Simulation summary

1. cubic PbTiO₃ (space group Pm3̄m), Pm-3m starting model: DFT-PBE ΔE relative to I4/m 39.20 meV atom⁻¹
2. Pb2MgMoO6 (space group Fm-3m): revPBE+U ΔE relative to I4/m 9.22 meV atom⁻¹
3. NiO2 (space group R-3m), started as C2/m: r²SCAN+rVV10 (remark: doubtful: it includes the strain energy of another functional's geometry) ΔE relative to I4/m -44.95 meV atom⁻¹
4. SnS₂ (space group P4₂/mnm): PBEsol+D3(BJ) (remark: doubtful: it includes the strain energy of another functional's geometry) ΔE relative to I4/m 56.23 meV atom⁻¹
5. cubic double perovskite Sr2CdWO6 (space group Fm-3m): DFT (LDA) (remark: doubtful: it includes the strain energy of another functional's geometry) ΔE relative to I4/m 64.76 meV atom⁻¹
6. NbCl₅ (space group P2₁/c): PET-OMat-S (machine-learned potential) (remark: doubtful: it includes the strain energy of another functional's geometry) ΔE relative to I4/m -83.62 meV atom⁻¹
7. Li6NBr3 (space group I4/m), started as Cm: DFT-PBE ΔE relative to I4/m 0.000 meV atom⁻¹